When the $\mathrm{C_{S}}$–$\mathrm{Re_{W}}$ pair in tungstenite (WS$_{2}$) [P6$_{3}$/mmc] is calculated with DFT-HSE06 (remark: the donor level of Re_W is probably too deep), the E$_{bind}$ (> 0 is attractive) for Fermi energy at the valence band edge is 0.20 eV, the E$_{bind}$ (> 0 is attractive) for Fermi energy at mid-gap is 0.73 eV, the E$_{bind}$ (> 0 is attractive) for Fermi energy at the conduction band edge is 0.76 eV and the E$_{bind}$ (> 0 is attractive) for neutral defects is 1.26 eV.

We ran r2SCAN+rVV10 on BiSbSe$_{3}$(103) surface [Pnma] (top layer Se (out of BiSbSe), then Sb, Se, Bi, Se and Se and, on the other side, top layer Se, then Se, Se, BiSb (out of BiSbSe) and BiSbSe) and found that its surface energy averaged over both terminations is 0.25 J m⁻², its energy of the lowest unoccupied surface state below the CBM is 0.19 eV and its isotropic part of the mean tensile surface stress is 0.2 N/m.

We ran DFT-r2SCAN on La$_{2}$SiO$_{5}$(001) surface [C2/c] (top layer La, then O, from the bulk band edges) and found that its E$_{vac}$ − E$_{CBM}$ is -0.06 eV.

We ran r2SCAN+rVV10 with HSE06 band edges on a $\mathrm{Sb_{Al}}$ center in ordered AlSb$_{0.5}$As$_{0.5}$ [I$\bar{4}$2d] and found that its emission FWHM at room temperature for hole capture in charge state 0 is 0.23 eV.

When a self-trapped electron polaron in Se$_{2}$O$_{5}$ [P2$_{1}$/c] is calculated with r2SCAN+rVV10 (remark: the carrier may be free), the self-trapping energy is 1.27 eV, the energy level below the conduction band minimum is 3.11 eV and the strain energy of the distorted lattice is 1.84 eV.

When wurtzite InP(10$\bar{1}$0) surface (top layer InP, then InP) is calculated with r2SCAN+rVV10, the E$_{surf}$ is 0.75 J m⁻². In the lab, InP (F-43m) shows a surface energy of 0.86 J/m² ((110) face, fracture surface energy).

When a $\mathrm{F_{S}}$ center in Mg$_{2}$SrS$_{3}$ [P$\bar{3}$m1] (2d position, fractional coordinates 1/3, 2/3, 0.8, growth conditions that best promote this defect) is calculated with r2SCAN with HSE06 band edges, the formation energy (charge +1, Fermi level at VBM) is -1.94 eV and the formation energy (charge 0, Fermi level at VBM) is 1.56 eV.

When the (01-1) surface of C10H18Cu2N4O10 [P-1] (ending in H over H, half a plane of H and N) is calculated with r2SCAN+rVV10, the vertical relaxation of surface hydrogen (negative towards the centre of the slab) is -0.79 Å.

When a $\mathrm{N_{Se}}$ center in MgCu$_{2}$SiSe$_{3}$S [Cm] (4b (0.12 0.23 0.74), allowed μ$_{i}$ giving the lowest defect E$_{form}$) is calculated with r2SCAN with HSE06 band edges (remark: further charges may be stable), the formation energy (charge 0, Fermi level at VBM) is 2.76 eV and the formation energy (charge -1, Fermi level at VBM) is 3.27 eV.

When RuSbAs(010) surface [Pmn2$_{1}$] (top layer Sb, then Ru, from the bulk band edges) is calculated with DFT-HSE06, the E$_{vac}$ − E$_{CBM}$ is 4.69 eV.

When a $\mathrm{Mn_{Zn}}$ center in ordered ZnSe$_{0.25}$S$_{0.75}$ [P$\bar{4}$3m] is calculated with r2SCAN with HSE06 band edges, the (0/+1) donor level above the valence band is 0.12 eV and the (0/+1) donor level below the conduction band is 2.90 eV.

When a $\mathrm{Li_{Mg}}$ center in MgTe$_{2}$O$_{5}$ [Pbcn] is calculated with r2SCAN with HSE06 band edges, the (−1/0) acceptor level above the valence band is 0.05 eV and the (−1/0) acceptor level below the conduction band is 3.32 eV.

When a $\mathrm{Va_{Ta}}$ center in Sn$_{2}$PtFeTa$_{2}$ [I$\bar{4}$2d] is calculated with r2SCAN with HSE06 band edges, the unpaired-electron count n$_{unp}$ at a net charge of 0 is 3, the unpaired-electron count n$_{unp}$ at a net charge of -2 is 3 and the unpaired-electron count n$_{unp}$ at a net charge of -3 is 2.

When the $\mathrm{Ca_{Hf}}$–$\mathrm{Li_{i}}$ pair in m-HfO$_{2}$ is calculated with DFT-HSE06 (remark: at or just beyond a band edge in HSE06), the (−2/−1) double acceptor level above the valence band is 5.74 eV and the (−2/−1) double acceptor level below the conduction band is -0.05 eV.

When a $\mathrm{La_{Sr}}$ center in Ag$_{2}$SrSiS$_{4}$ [I222] is calculated with r2SCAN with HSE06 band edges (remark: further charges may be stable), the unpaired-electron count n$_{unp}$ at a net charge of +1 is 0.00 and the unpaired-electron count n$_{unp}$ at a net charge of 0 is 1.

We ran r2SCAN with HSE06 band edges on a $\mathrm{Sb_{Ge}}$ center in CdGeN$_{2}$ [Pna2$_{1}$] and found that its (0/+1) donor level above the valence band is 2.25 eV and its (0/+1) donor level below the conduction band is 0.02 eV.

We ran r2SCAN on a learned potential's paths on O vacancy hopping in orthorhombic perovskite GaYO$_{3}$ (ion charge: -2, path: the easiest) and found that its activation barrier for hopping is 0.61 eV.

We ran r2SCAN+rVV10 with HSE06 band edges on a $\mathrm{Mg_{As}}$ center in As$_{2}$Se$_{3}$ [C2/m] (atomic position 4i: 0.3, 0, 0.86) and found that its (−1/0) acceptor level above the valence band is 0.00 eV and its (−1/0) acceptor level below the conduction band is 1.05 eV.

When N on Si's site in Si2(CN2)N2 [Aea2] is calculated with r2SCAN with HSE06 band edges, the (0/+1) donor level above the valence band is 1.60 eV, the (0/+1) donor level below the conduction band is 4.17 eV, the (−1/0) acceptor level above the valence band is 2.44 eV, the (−1/0) acceptor level below the conduction band is 3.33 eV, the (−2/−1) double acceptor level above the valence band is 3.11 eV and the (−2/−1) double acceptor level below the conduction band is 2.66 eV.

We ran r2SCAN+rVV10 with HSE06 band edges on a $\mathrm{H_{i}}$ center in Bi$_{4}$Au$_{3}$Y$_{3}$ [I$\bar{4}$3d] (under the most favorable growth conditions for the defect) and found that its ΔH$_{f}$ (E$_{F}$ = E$_{VBM}$ + E$_{g}$/2) is 1.50 eV.

We ran r2SCAN with HSE06 band edges on a $\mathrm{Cl_{O}}$ center in In$_{2}$Ra$_{2}$O$_{5}$ [Ima2] (Wyckoff site 8c, atomic coordinates 0.14, 0.05, 0.48) and found that its (0/+1) donor level above the valence band is 1.87 eV and its (0/+1) donor level below the conduction band is 0.01 eV.

We ran r2SCAN with HSE06 band edges on a $\mathrm{Se_{As}}$ center in RuTaAs [F$\bar{4}$3m] and found that its (0/+1) donor level above the valence band is 1.32 eV and its (0/+1) donor level below the conduction band is 0.00 eV.

When a $\mathrm{H_{i}}$ center in TaSr$_{2}$N$_{3}$ [C2/c] is calculated with DFT-HSE06, the (−1/+1) transition level above the valence band is 2.32 eV and the (−1/+1) transition level below the conduction band is 1.19 eV.

We ran PBE0 on Si on B's site next to Si on B's site in BN [F-43m] and found that its (+1/+2) double donor level above the valence band is 4.42 eV and its (0/+1) donor level above the valence band is 4.74 eV.